DFT results

tetragonal Ni4Sn6Y (space group I-42m, #121), (001) slab, film 9.3 angstroms in thickness by r2SCAN+SOC => DOS near EF (about ±0.2 eV) 0.563 states/eV per atom
trigonal Bi2Hg (space group P-3m1, #164), (0001) slab, film 10.7 angstroms in thickness by LDA => DOS near EF (about ±0.2 eV) 0.916 states/eV per atom
monoclinic Mo2NbV6 (space group C2/m, #12) by GAM => DOS near EF (about ±0.2 eV) 1.301 states/eV per atom
trigonal PtSeTe (space group P3m1, #156), (11-20) slab, film 7.9 angstroms in thickness by LDA => DOS near EF (about ±0.2 eV) 0.681 states/eV per atom
tetragonal InNi4Sn6 (space group I-42m, #121), (100) slab, film 10.1 angstroms in thickness by HSE => DOS near EF (about ±0.2 eV) 0.453 states/eV per atom
tetragonal BaMnP (space group P4/nmm, #129), (100) slab, film 5.7 angstroms in thickness by GGA-PBEsol => DOS near EF (about ±0.2 eV) 0.940 states/eV per atom, spin polarisation in the vicinity of the Fermi level -27.02 %, maximum spin magnetic moment on a single atom 2.296 Bohr magnetons
HfMoSi4 (space group P4/mmm), (110) surface, 4.5 Å film by TM => DOS near EF (about ±0.2 eV) 0.625 states/eV per atom
hexagonal CoCu2Ni (space group P-6m2, #187), (11-20) slab, film 4.9 angstroms in thickness by HISS (remark: doubtful: the cells may be in different spin or electronic states, so their differences needn't come from the stated change) => DOS near EF (about ±0.2 eV) 0.330 states/eV per atom, spin polarisation in the vicinity of the Fermi level -6.49 %, maximum spin magnetic moment on a single atom 1.966 Bohr magnetons
tetragonal Mo3Ta2 (space group P4/mmm, #123) by optB88-vdW => DOS near EF (about ±0.2 eV) 0.566 states/eV per atom
orthorhombic Mo5V (space group Cmmm, #65), (100) slab, film 8.8 angstroms in thickness by GGA-PBEsol (remark: doubtful) => DOS near EF (about ±0.2 eV) 0.810 states/eV per atom
Ca2LaAg2Ge2, (11-20) film, about 11 Å thick (on the ordered crystal's own axes), with Li for the outermost Ag by r²SCAN => DOS near EF (about ±0.2 eV) 0.418 states/eV per atom
NiSi2Sr, (11-20) film, ~10 Å thick, indexed on the ordered crystal's axes, outermost Ni replaced by Pd by HSE (remark: doubtful) => DOS near EF (about ±0.2 eV) 0.260 states/eV per atom
AgTiZr, (101) film, approximately 10 Å thick, with Zn on the outermost Ag sites by HSE => DOS near EF (about ±0.2 eV) 0.549 states/eV per atom, spin polarisation in the vicinity of the Fermi level -4.16 %, maximum spin magnetic moment on a single atom 1.105 Bohr magnetons
RuCo2Ni (space group R3m), (11-20) surface, 3.8 Å film by HSE (remark: doubtful: the run may have ended in a false, metastable or unconverged electronic or spin state) => DOS near EF (about ±0.2 eV) 0.228 states/eV per atom, spin polarisation in the vicinity of the Fermi level 37.24 %, maximum spin magnetic moment on a single atom 2.230 Bohr magnetons
Ba6NiAu (space group P-31c), (11-20) surface, 7.7 Å film by GGA-PBEsol => DOS near EF (about ±0.2 eV) 1.006 states/eV per atom
Pd2Au8Ag (space group C2/m), (001) surface, 12.3 Å film by r²SCAN => DOS near EF (about ±0.2 eV) 0.312 states/eV per atom